First-principles data

N hopping along Si⁰-Si²⁺-O at a Si(001)/SiO2 interface, model B (entry 30: Si-Si 2.37 Å, Si-O-Si 143°) at +2.4% strain | PET-MAD (a learned potential) | energy difference for the hop (final minus initial): 3.66 eV | migration energy barrier: 4.32 eV
S hopping along Ge(for Si²⁺)-O-Si³⁺ at a Si(111)/SiO2 interface, model C (across 45: Si-O-Si 164°) | PET-MAD (a learned potential) | energy difference for the hop (final minus initial): 0.490 eV | migration energy barrier: 0.879 eV
P for Si in plane 4 (site 1, with 2 Ge and 2 Si as neighbours) at a contact of amorphous Ti0.62(Si,Ge)0.38 on Si0.5Ge0.5, sample 1 | a tunnelling model on r2SCAN (VASP, unrelaxed, k points: 4) | common logarithm of the specific contact resistance ρ$_c$ in Ω·cm²: -9.47
oxygen on Pt(111) at +0.6% strain | PET-MAD (a learned potential) | O adsorption energy at 1/4 ML coverage: -2.15 eV | adsorption energy E$_{ads}$ of the O added between 1/4 and 1/2 ML: -1.50 eV | energy of adsorption of additional oxygen from 1/2 up to 1 monolayer coverage: -0.383 eV | frequency of the oxygen vibration normal to the surface at 1/4 ML coverage: 447 cm^-1
Si hopping along Si²⁺-O-Si³⁺ at a Si(001)/SiO2 interface, model A (across 20: Si-O-Si 147°) | PET-MAD (a learned potential) | ΔE$_f$ referenced to the same atom in the Si crystal: 3.12 eV | energy difference for the hop (final minus initial): 0.917 eV
substitutional B on Si site 4 of plane 3, with 4 Si nearest neighbors, in sample 1 of an amorphous Zr$_{0.50}$Si$_{0.50}$ contact to Si | a tunnelling model on r2SCAN (VASP, relaxed) | common logarithm of the specific contact resistance ρ$_c$ in Ω·cm²: -9.32
(10$\bar{1}$1) grain boundary in Ru with a vacancy at the tight site | LDA (CP2K, on a learned potential's structure) | specific resistance AR: 0.5582 fΩ m²
the insertion of SiCl2 into H3Ge-Cl | OrbMol (a learned potential, on PBE0 structures) | E(separated reactants) − E(complex): 25.40 kJ/mol | ΔE‡ for insertion: 36.62 kJ/mol | ΔE$_r$: -168.45 kJ/mol
Ga hopping along O-Si⁴⁺-O at a Si(110)/SiO2 interface, model A (around 29: Si-O-Si 143° and 157°) at -1.2% strain | PET-MAD (a learned potential) | ΔE$_f$ referenced to the same atom in the Si crystal: 3.61 eV | energy difference for the hop (final minus initial): -2.97 eV
a Σ11(113) grain boundary in Cu with S for its roomy atom, in a 4-fold cell | LDA (SIESTA, on a learned potential's structure, single-ζ) | specific resistance AR: 0.3933 fΩ m²
Σ9(114) boundary in tungsten with sulfur segregated to interstitial site 1 | PET-MAD (a learned potential) | segregation energy per point defect: -3.02 eV | volume expansion per unit boundary area: 0.778 Å
Cu Σ3(112) grain boundary with O at interstitial site 1 (2-fold supercell) | PET-MAD (a learned potential) | segregation energy per point defect: -0.819 eV | volume expansion per unit boundary area: 0.449 Å